Computed values

yttrium scandium palladium oxide YSc₂PdO (P4/mmm) by r²SCAN → magnetic moment 0.13 Bohr magnetons per atom
AmS₂Cl₂ (C2/m) by r2SCAN+rVV10 → elastic modulus c44 6.1 GPa, elastic modulus c55 2.6 GPa, elastic modulus c66 12.7 GPa, elastic modulus c15 2.1 GPa, elastic modulus c25 0.5 GPa, elastic modulus c35 -0.2 GPa